When ordered AsGaS1.5Te1.5 (R3m, #160) ((0001) plane strained biaxially by +1%) is calculated with rev-vdW-DF2 (remark: doubtful: the average over energy may be far from the value at the Fermi level itself, and can even change the other way), the electronic density of states near the Fermi level (within about 0.2 eV) is 0.168 states/eV per atom.
We ran PET-OMAD-S (machine-learned potential) on InGa3P3Sb (P3m1) and found that its E_form is -0.23 eV/atom.
We ran MACE-MPA-0 (machine-learned potential) on Al4Co5 (I4/mmm, #139) (in the Fe4Co5 lattice) and found that its elastic constant C11 is 63.49 GPa, its elastic constant C12 is 320.6 GPa, its elastic constant C13 is 160.0 GPa, its elastic constant C33 is 272.1 GPa and its elastic constant C44 is 140.2 GPa.
We ran r2SCAN on MnPdS2 (R-3m, #166) (remark: doubtful: it relaxed to a cell whose proportions differ from the given one's by over 8%) and found that its E_form is -0.59 eV/atom.
We ran r2SCAN on BaCdBiF (P4/nmm, #129) and found that its theoretical minimum direct band gap is 0.480 eV.
We ran HSE06 on Mn3FeSn2F12 (C2) and found that its total magnetic moment per atom is 1.06 Bohr magnetons per atom.
We ran LDA on Ti2NbCo4Ge4 (Immm, #71) ((010) plane strained biaxially by -0.75%) and found that its electronic density of states near the Fermi level (within about 0.4 eV) is 0.765 states/eV per atom.
When KMg4Sb3 (R-3m, #166) is calculated with MACE-MPA-0 (machine-learned potential), the isotropic shear modulus μ (Hill approximation) is 12.94 GPa, the modulus of elasticity (Hill average) is 32.96 GPa, the elastic constant C11 is 51.32 GPa, the elastic constant C12 is 26.70 GPa, the elastic constant C13 is 11.74 GPa and the elastic constant C33 is 30.19 GPa.